MoSiN2 (space group P3m1) / LDA / electronic DOS in a window of about ±0.2 eV centered on the Fermi energy 0.151 states/eV per atom / mean Fermi speed 1.314 10⁵ m/s
trigonal Zr₃SSe₃Te₂ (space group P3m1) / BEEF-vdW / electronic DOS in a window of about ±0.2 eV centered on the Fermi energy 0.250 states/eV per atom
IrPdCuAl (space group F-43m) / GGA-PBEsol / electronic DOS in a window of about ±0.2 eV centered on the Fermi energy 0.377 states/eV per atom / mean Fermi speed 5.411 10⁵ m/s / VRH shear modulus G 79.33 GPa / isotropic Young's modulus in the Voigt–Reuss–Hill (VRH) scheme 212.2 GPa / C11 271.2 GPa / C12 190.2 GPa
tetragonal Ta₂VC₂Si (space group I4mm) / HSE06 / electronic DOS in a window of about ±0.2 eV centered on the Fermi energy 0.314 states/eV per atom
trigonal Pt₃SeS₃Te₂ (space group P3m1), (0001)-plane biaxial strain: -1.2% / r²SCAN / electronic DOS in a window of about ±0.2 eV centered on the Fermi energy 0.252 states/eV per atom
hexagonal NaCuGa₂O₄ (space group P-6m2) / WC / electronic DOS in a window of about ±0.2 eV centered on the Fermi energy 0.168 states/eV per atom
Nb8Al (space group Fmmm) / LDA (VWN) / electronic DOS in a window of about ±0.2 eV centered on the Fermi energy 1.009 states/eV per atom
ScWO4 (space group Cmmm), on the lattice of DyWO4 / PBEsol+SOC / electronic DOS in a window of about ±0.2 eV centered on the Fermi energy 0.645 states/eV per atom
tetragonal FeCuN (space group P4/nmm), pressure: 12 GPa / GGA-PBEsol / electronic DOS in a window of about ±0.2 eV centered on the Fermi energy 0.918 states/eV per atom / spin polarization near the Fermi level -46.18 % / largest atomic spin magnetic moment 1.371 μB
orthorhombic HfTaNbC₂ (space group Imm2), ε_biax = +2% in the (001) plane, all other strains zero / r²SCAN / electronic DOS in a window of about ±0.2 eV centered on the Fermi energy 0.310 states/eV per atom / energy relative to the unstrained structure 19.96 meV/atom / mean biaxial stress (tension positive) 11.00 GPa
hexagonal Ti₄ZnInO₂ (space group P-6m2) / GGA-PBEsol / electronic DOS in a window of about ±0.2 eV centered on the Fermi energy 0.653 states/eV per atom
alpha-TiPt, ε_biax = +2% in the (001) plane, all other strains zero / rev-vdW-DF2 / electronic DOS in a window of about ±0.2 eV centered on the Fermi energy 1.058 states/eV per atom / mean Fermi speed 3.189 10⁵ m/s
tetragonal Zr₂PdNiCu₂In₂ (space group P-4m2) / HSE06 / electronic DOS in a window of about ±0.2 eV centered on the Fermi energy 0.285 states/eV per atom
tetragonal TiCr₅Ga₂ (space group P-4m2) / SOGGA11 / electronic DOS in a window of about ±0.2 eV centered on the Fermi energy 0.884 states/eV per atom
tetragonal LaScRh (space group P4/nmm) / HSE12 / electronic DOS in a window of about ±0.2 eV centered on the Fermi energy 0.852 states/eV per atom
cubic ZrCu₂Zn (space group Fm-3m) / GGA-PBEsol / electronic DOS in a window of about ±0.2 eV centered on the Fermi energy 0.337 states/eV per atom / mean Fermi speed 5.554 10⁵ m/s
Sc2CuAl (space group Amm2) / r²SCAN / electronic DOS in a window of about ±0.2 eV centered on the Fermi energy 0.800 states/eV per atom / mean Fermi speed 3.103 10⁵ m/s / unscreened plasma energy averaged over polarisation directions 3.597 eV / direction-averaged ρλ 14.19 10⁻¹⁶ Ω m²
rhombohedral Sn₂AsS (space group R-3m) / LDA / electronic DOS in a window of about ±0.2 eV centered on the Fermi energy 0.507 states/eV per atom / mean Fermi speed 6.947 10⁵ m/s
orthorhombic Sc₃GeSe₂ (space group Immm), -1.5% uniaxial strain parallel to [100] / TM / electronic DOS in a window of about ±0.2 eV centered on the Fermi energy 0.329 states/eV per atom / energy relative to the unstrained structure 1.796 meV/atom / uniaxial stress (tension positive) -1.710 GPa
BaMgPd2Zn2 (space group P-3m1) / LDA / electronic DOS in a window of about ±0.2 eV centered on the Fermi energy 0.419 states/eV per atom
beta1-Cu₃Al (space group Fm-3m) / rSCAN / electronic DOS in a window of about ±0.2 eV centered on the Fermi energy 0.257 states/eV per atom / mean Fermi speed 12.22 10⁵ m/s
tetragonal IrNiGe₄ (space group P4/mmm) / SCAN / electronic DOS in a window of about ±0.2 eV centered on the Fermi energy 0.284 states/eV per atom
tetragonal CdTaN₂ (space group P4/mmm) / rMS-RPBEl / electronic DOS in a window of about ±0.2 eV centered on the Fermi energy 0.251 states/eV per atom / mean Fermi speed 6.861 10⁵ m/s
orthorhombic TlInS (space group Cmcm), ε_biax = -2.4% in the (001) plane, all other strains zero / HSE06 / electronic DOS in a window of about ±0.2 eV centered on the Fermi energy 0.145 states/eV per atom / energy relative to the unstrained structure 7.777 meV/atom / mean biaxial stress (tension positive) -1.882 GPa
SrPd2SiP (space group I4mm) / r²SCAN / electronic DOS in a window of about ±0.2 eV centered on the Fermi energy 0.413 states/eV per atom
Ti4GeC2Sb (space group P-6m2) / optB88-vdW / electronic DOS in a window of about ±0.2 eV centered on the Fermi energy 0.597 states/eV per atom
1T-VS2 (space group P-3m1) / rVV10 / electronic DOS in a window of about ±0.2 eV centered on the Fermi energy 0.571 states/eV per atom / mean Fermi speed 3.079 10⁵ m/s / spin polarization near the Fermi level 3.54 % / largest atomic spin magnetic moment 0.567 μB
cubic Mo₂NiGa (space group F-43m) / HSE06 (remark: doubtful: a missing or small moment may come from starting with too little spin, or none) / electronic DOS in a window of about ±0.2 eV centered on the Fermi energy 0.668 states/eV per atom / mean Fermi speed 3.508 10⁵ m/s
cubic MgRuPdIn (space group F-43m), (111)-plane biaxial strain: -1.6% / r2SCAN-L / electronic DOS in a window of about ±0.2 eV centered on the Fermi energy 0.423 states/eV per atom / mean Fermi speed 5.527 10⁵ m/s / energy relative to the unstrained structure 7.456 meV/atom / mean biaxial stress (tension positive) -4.671 GPa
C15 TaV2 (space group Fd-3m), -2% uniaxial strain along [110] / r2SCAN+SOC / electronic DOS in a window of about ±0.2 eV centered on the Fermi energy 1.286 states/eV per atom / energy relative to the unstrained structure 1.968 meV/atom / uniaxial stress (tension positive) -2.264 GPa
MnP-type WP (space group Pnma) / vdW-DF-cx / electronic DOS in a window of about ±0.2 eV centered on the Fermi energy 0.401 states/eV per atom
trigonal Sc₂ZrN₃ (space group P-3m1) / HISS / electronic DOS in a window of about ±0.2 eV centered on the Fermi energy 0.133 states/eV per atom